Within a learned potential, harmonic, on a structure that the potential relaxed and DFT didn't, chalcopyrite LiGaSe2 (element: Se) is found to have a lowest optical phonon at Γ (negative if imaginary) by a learned potential of 76 cm⁻¹, a highest phonon at Γ without the LO shift by a learned potential of 362 cm⁻¹, a lowest phonon among the waves that double the cell (negative if imaginary) by a learned potential of 44 cm⁻¹, a most imaginary phonon (negative, or 0 if there is none) by a learned potential of 0 cm⁻¹, a top of the phonon spectrum by a learned potential of 397 cm⁻¹ and a mean phonon frequency by a learned potential of 206 cm⁻¹.
TaV2W2Si10 (I4/mmm) was studied in r2SCAN, from the Fermi surface, where its mean plasma frequency equals 3.47 eV.